crystal & case & functional & remark & Hirshfeld charge on the Hf atom [e] & Hirshfeld charge on the tert-butylamido ligand [e] & least positive Hirshfeld charge on one methoxo ligand [e] & most positive Hirshfeld charge on one methoxo ligand [e] & Hirshfeld spin population on the Hf atom & Hirshfeld spin population on the tert-butylamido ligand \\
\hline
gaseous Hf(NHtBu)(OMe)3⁻ & doublet, anion of: (tert-butylamido)trimethoxohafnium & ωB97X-D3(BJ) & the ion is at best metastable & 0.46 & -0.33 & -0.41 & -0.34 & 0.68 & 0.04 \\